When NdCo2Cd [Pmma] is calculated with GGA-PBEsol, the volume per atom is 17.6 Å3/atom.
We ran GGA-PBEsol on tin tungstate [I4_1md] (remark: doubtful: two programs disagree under PBEsol) and found that its reflectivity at 589 nm is 33.35 % and its k (589 nm) is 1.374.
We ran SCAN+rVV10 on delafossite CuAlO2 [R-3m] (remark: doubtful: it includes the strain energy of another functional's geometry) and found that its formation energy from the elements is -2.40 eV/atom.
When Nb4P2BN [P-3m1] (superlattice period 1 + 1) is calculated with GGA-PBEsol, the volume per atom is 13.4 Å3/atom.
We ran r²SCAN on ScTiAu2 [Pmm2] (1 + 1 superlattice) (remark: doubtful) and found that its Hill-averaged shear modulus G_H is 33.15 GPa, its polycrystalline Young's modulus (Hill) is 90.91 GPa, its Γ-point frequency of the computational cell's topmost phonon branch is 215.0 cm-1, its ν_VRH is 0.371, its polycrystalline longitudinal sound velocity is 3.824 km/s and its polycrystalline shear wave velocity is 1.730 km/s.
We ran DFT-LDA on SrMgPH [P-6m2] (remark: doubtful: it includes the strain energy of another functional's geometry) and found that its formation energy from the elements is -0.94 eV/atom.
When CoPdPt6Si2Ge2 [Pm] (superlattice period 1 + 1) is calculated with optB88-vdW (remark: doubtful: it includes the strain energy of another functional's geometry), the formation energy from the elements is -0.38 eV/atom.
When BaEuZn4Si3Ge [Cm] (2 + 2 superlattice) is calculated with MACE-MPA-0 (machine-learned potential), the volume per atom is 20.2 Å3/atom.
When AlB2-type calcium disilicide is calculated with optPBE-vdW, the N(E) within ~0.4 eV of E_F is 0.504 states/eV per atom.
When PdPtNi2Ge2 [P2_1/m] (superlattice period 2 + 2) is calculated with LAK (remark: doubtful: it includes the strain energy of another functional's geometry), the formation energy from the elements is -0.34 eV/atom.
When Hf2CuPd [P2_1/m] (superlattice period 2 + 2) is calculated with HSE, the calculated band gap is 0.00 eV.
We ran PET-OMAD-S+D3(BJ) (machine-learned potential) on ZrTiSe2H2Br2 [R3m] (superlattice period 1 + 1) and found that its formation energy from the elements is -1.17 eV/atom.
When TlSnBi [P3m1] is calculated with optB86b-vdW (remark: doubtful: it includes the strain energy of another functional's geometry), the formation energy from the elements is 0.02 eV/atom.
We ran GGA-PBEsol on VAu2 [C2/m] and found that its N(E) within ~0.4 eV of E_F is 0.854 states/eV per atom.
When BaBiN3 [Pm-3m] is calculated with HISS, the N(E) within ~0.4 eV of E_F is 0.772 states/eV per atom.
When HfTiNb4 [C2/m] (2 + 2 superlattice) is calculated with PET-OMat-S (machine-learned potential) (remark: doubtful: this method may have relaxed the cell to another structure than the given one), the formation energy from the elements is 0.05 eV/atom.